DFT results

Formula	System	Method	Remark	(+1/0) charge transition level above the VBM of 4H-SiC [eV]	+1/0 charge-transition level with respect to the 4H-SiC CBM, positive below it [eV]	+1/0 CTL referenced to the VBM of amorphous SiO2 [eV]	(+1/0) charge transition level below the CBM of amorphous SiO2 [eV]	(0/-1) charge transition level above the VBM of 4H-SiC [eV]	0/-1 charge-transition level with respect to the 4H-SiC CBM, positive below it [eV]
interstitial H near the interfaces of SiO2 on 4H-SiC(0001) and (000-1)	2.4 Å into the 4H-SiC from interface 2, the C face, (000-1), of 4H-SiC against SiO2, bonded to 1 C + 1 Si at charge +1, bonded to 1 C at charge -1	HSE	one site in one model; this method missed its lab check	0.36	2.77	2.74	4.73	2.08	1.06